Calculations on an O atom (neighbours Zn at 1.90 Å (which has 4 O), Zn at 1.97 Å (4 O), Zn at 2.01 Å (4 O), In at 2.27 Å (6 O)) in non-crystalline InGaZnO₄ formed by cooling at 270 kelvin per picosecond (defect-free, melt-quenched sample 3, broadened by 1 eV, energy scale aligned to the experimental peak of ZnO) with r²SCAN with half a core hole (remark: such values missed their lab check; a learned potential made the glass) yield an O K-edge absorption threshold (taken at a cross-section of 0.25 Mb) of 532.08 eV, a center of gravity of the O K-edge absorption from 528 to 548 eV of 538.66 eV, a photon energy of the 1st of 3 absorption maxima at the oxygen K edge of 535.7 eV, an O K-edge absorption peak energy (2nd of 3 peaks) of 538.7 eV and an O K-edge photoabsorption peak location (no. 3 of 3) of 544.0 eV.